First-principles data

With r2SCAN+rVV10, we obtain for HfGeSb₆Te₁₂ [No. 156] an energy of formation of -0.23 eV/atom.
With r2SCAN+rVV10, we obtain for ordered Na₃OI₀.₅Br₀.₅ [No. 225] an energy of formation of -1.52 eV/atom.